DFT results

r²SCAN predicts that MoNi2Rh in Pmm2 has a density of 10.50 g cm⁻³, a formation energy with respect to competing phases of 32 meV atom⁻¹, a cohesive energy per atom of 5.20 eV atom⁻¹ and a DOS at the Fermi level of 0.69 per eV per atom.
r2SCAN+rVV10 gives CdSiAsP in I2_12_12_1 a density of 4.58 g cm⁻³, a formation energy with respect to competing phases of 6 meV atom⁻¹ and a cohesive energy per atom of 3.42 eV atom⁻¹.
r2SCAN+rVV10 predicts that CsTaS3 in P6_3mc has a volume of 27 Å³/atom.
Boltzmann equation in r2SCAN+rVV10 gives indium orthoniobate in P2/c a Wigner coherence term as a fraction of the total lattice thermal conductivity at 300 K (r2SCAN, Boltzmann transport) of 3.66 %, a κ_L,max/κ_L,min at 300 K (r2SCAN, BTE) of 1.77, a lattice contribution to the thermal conductivity along the least conducting axis at 300 K, calculated by solving the BTE with the r²SCAN functional of 7.33 W/(m K), a mean ratio of phonon line width to phonon frequency at 300 K (DFT-BTE, r2SCAN) of 1.66 %, an average κ_L at 300 K (BTE, r2SCAN) of 10.39 W/(m K) and an average lattice thermal conductivity at 300 K for a grain size of 20 nm (r2SCAN+rVV10) of 4.31 W/(m K).
r²SCAN predicts that Zr2NiGa3 in Cm has a clean-limit λ_L (r2SCAN, SOC-corrected where applicable) of 70 nm, an intrinsic coherence length ξ_0 (r²SCAN, SOC-corrected where applicable) of 3084 nm, a product λ⟨ω²⟩ of EPC constant and mean square phonon frequency in r2SCAN, with any SOC correction of 114 meV², a r2SCAN logarithmically averaged phonon energy ħω_log, with the spin-orbit coupling correction if any of 15.7 meV and a depairing critical current density in the clean limit of 0.67 MA/cm².
r2SCAN+U predicts that CaAgVO4 in Pnma has a static relative permittivity of 12.
r²SCAN predicts that magnesium hydroxide fluoride in Pnma has a heat of formation of -2.6 eV atom⁻¹.
r2SCAN+DMFT at 600 K with a fixed double counting gives V3Co20B6 in Fm-3m a relative change in resistivity for a tenfold reduction in the assumed scattering rate of 43 % and an electronic thermal conductivity κ_e in the paramagnetic state at 600 K from DMFT of 14.1 W/(m K).
r2SCAN+rVV10 gives Tl2InGaTe4 in I-42m a volume of 32 Å³/atom.
r2SCAN+U predicts that calcio-olivine (calcium orthosilicate) has a net spin moment of 0.0 μ_B/atom.
r²SCAN gives the (11-20) facet of Sc3Rh4Hg in R-3m a surface energy σ of 1.7 J m⁻².
HSE predicts that InNb3O9 in P2_1 has a 300 K lattice thermal conductivity (LTC) along a from the Peierls–Boltzmann equation using HSE06 of 1.49 W/(m K), a phononic thermal conductivity κ_ph parallel to the crystallographic b axis at 300 K from the BTE at the HSE06 level of 1.75 W/(m K), a component of the lattice thermal conductivity tensor along c at 300 K (DFT-HSE06, BTE) of 1.62 W/(m K), a phonon mean free path at 50% cumulative lattice thermal conductivity at 300 K (BTE, HSE06) of 1.8 nm, an average isotopically pure lattice thermal conductivity at 300 K (BTE, HSE06) of 1.62 W/(m K) and a four-phonon scattering fraction for heat-carrying phonons at 300 K (BTE, HSE06) of 15.5 %.
r²SCAN gives Ca6MnO8 in Fm-3m a largest atomic magnetic moment of 2.63 μ_B, a J_s of 0.00 T and an energy of the lowest non-ferromagnetic order relative to the ferromagnetic state of -1 meV per magnetic atom.
r2SCAN+rVV10 predicts that Sb4As3S in Pm has a net spin moment of 0.0 μ_B/atom.
r²SCAN predicts that LaIn3 in Pm-3m has a volume of 27 Å³/atom.
r²SCAN gives Nb15MoO40F in C2 a density of 4.49 g cm⁻³, a formation energy with respect to competing phases of 16 meV atom⁻¹ and a cohesive energy per atom of 6.64 eV atom⁻¹. Experimentally, it has a density of 4.52 g/cm³ (X-ray density, X-ray diffraction).